With r2SCAN+rVV10, we obtain for the etch step (*Si)2(*SiF)GeF + HF(g) → (*Si)2GeF2 + *SiHF (HF breaking the Ge-Si dimer bond) on Si0.5Ge0.5(100)-(2×1) surface, each dimer atom capped by one F (site with one Ge atom initially bonded to one F (1.74 Å) and three Si (2.40, 2.41, 2.46 Å), 1.22 nm² surface cell) (remark: one random arrangement of the alloy) a zero-point energy contribution to the activation energy from the adsorbed state of -0.08 eV and a zero-point correction to the adsorption energy before reaction of 0.07 eV.
With r2SCAN+rVV10, we obtain for the reaction N-H* + N-InMe2* → (N)2InMe* + CH4 (later ligand exchange; following N-H* + InMe3 → N-InMe2* + CH4; the grafted In is bonded to one N and two NH2 of the surface) on β-Si3N4(0001) with 6.0 NH2 and 6.0 NH per nm² (1.50 nm² cell) a ZPE correction to the forward activation energy of -0.14 eV and a ZPE correction to the reaction energy, to the separated products of -0.09 eV.
Calculations on the reaction CH3* + H* → CH4(g) (recombinative desorption) at two bonded surface atoms (In-CH3 and P-H) on otherwise clean InP(110) surface (1.47 nm² surface cell) with r2SCAN+rVV10 yield a zero-point energy difference between transition state and initial state of -0.09 eV and a ZPE correction to the reaction energy, with separated products as the final state of 0.03 eV.
With r2SCAN+rVV10, we obtain for the reaction O-Ni(iPr-amd)* + H2O + H2O → O-Ni(OH)* + HiPr-amd + H2O (co-reactant's ligand exchange; following O-H* + Ni(iPr-amd)2 → O-Ni(iPr-amd)* + HiPr-amd; the grafted Ni is bonded to one O and one OH of the surface; iPr-amd = N,N'-diisopropylacetamidinato) on alpha-cristobalite SiO2 (101) surface, single silanol coverage 4.9 /nm² (1.63 nm² surface cell) (remark: the reference surface isn't in its lowest form; the reference surface relaxed to a lower form) a ZPE contribution to the surface reaction barrier E_a, referenced to the adsorbed reactant of -0.20 eV, a ΔE_ZPE of the TS with respect to the separated reactants of 0.06 eV, a zero-point correction to the co-adsorption energy of both molecules before reaction of 0.26 eV and a ZPE correction to the reaction energy, separated reactants → separated products of 0.13 eV.
With r2SCAN+rVV10, we obtain for the reaction CH3* + H* → CH4(g) (recombinative desorption) at two bonded surface atoms (C-CH3 and C-H) on otherwise H-passivated C(110) diamond surface (1.07 nm² surface cell) (remark: the saddle covers only part of the step) a zero-point correction to the activation barrier, from the start of the path of -0.35 eV.
With r2SCAN+rVV10, we obtain for the ligand transfer F* + In(CH3)3 → CH3* + InF(CH3)2, which hands CH3 to a top Hf atom (originally bonded to 5 F and 3 O) on fluorinated monoclinic HfO2(-111), with 18.3 F per nm² (1.31 nm² cell) (remark: the starting site has a lower form; the surface is metastable, as it has a lower form) a zero-point energy contribution to the activation energy from the adsorbed state of 0.04 eV, a ZPVE correction to the saddle-point energy relative to isolated reactants of 0.07 eV, a zero-point correction to the adsorption energy before reaction of 0.03 eV and a ZPE correction to the reaction energy (separated reactants → separated products) of 0.01 eV.
With r2SCAN+rVV10, we obtain for the reaction H* + H* → H2(g) (recombinative desorption) at two bonded surface atoms (Ga-H and As-H) on otherwise adsorbate-free GaAs(110) slab with an applied in-plane strain of +3.0% (1.44 nm² surface cell) a zero-point energy difference between transition state and initial state of -0.08 eV and a ZPE correction to the reaction energy, with separated products as the final state of -0.12 eV.
With r2SCAN+rVV10, we obtain for the reaction O-Zr(NMe2)3* → O-ZrH(NMe2)2* + MeN=CH2 (β-hydride elimination; following O-H* + Zr(NMe2)4 → O-Zr(NMe2)3* + HNMe2; the grafted Zr is bonded to two O of the surface) on hydroxylated monoclinic ZrO2(-111) surface bearing 4.5 bridging OH per nm² (1.33 nm² supercell) a ZPE correction to the forward activation energy of -0.12 eV and a ZPE correction to the reaction energy, to the separated products of -0.21 eV.